First-principles data

Task: estimate the hybrid DFT (HSE06) result for Sr4Ca4SiGe3 (space group I4mm) (remark: doubtful: it includes the strain energy of another functional's geometry).
Answer: ΔE_mix vs. P4/nmm SrCaGe and P4/nmm SrCaSi 0.016 meV/atom